First-principles data

Within r2SCAN, with HSE06's ε∞, MnTiO4 (Cmmm) is found to have an ω_max(Γ) with LO–TO splitting of 840 cm-1 and a birefringence Δn at zero frequency of 4.21.
Within r2SCAN+rVV10, tetragonal mercury zinc arsenide (HgZnAs4) (P41) is found to have a ΔEf of -0.06 eV atom⁻¹.